DFT results

Measurements on undoped Mg2 O4 Si1 (forsterite, olivine, Pnma) find a band gap of 8.8 eV (approximate). With HSE, we obtain for substitutional Zn on the Si site in Mg2 O4 Si1 in #164 (1 out of 6) a calculated widest gap near the Fermi level of 4.284 eV, a calculated gap between filled and empty levels of 2.169 eV, a net spin moment of the cell of 2 μB and a largest spin moment on one atom of 0.563 μB.

Calculations on a neutral vacancy on the Sc sublattice (site 2 of 2) in Mg1 N4 Sc2 Sn1 in #25 (32 atoms per supercell) with HSE (remark: doubtful) yield a calculated widest gap near the Fermi level of 0.389 eV.

With HSE, we obtain for ordered MoS0.25Se0.25Te1.5 in #8 a calculated widest gap near the Fermi level of 0.746 eV and a calculated gap between filled and empty levels of 0.746 eV.

With HSE, we obtain for ordered W0.75Mo0.25S1.5Se0.5 in #187 a calculated widest gap near the Fermi level of 0.525 eV and a calculated gap between filled and empty levels of 0.525 eV.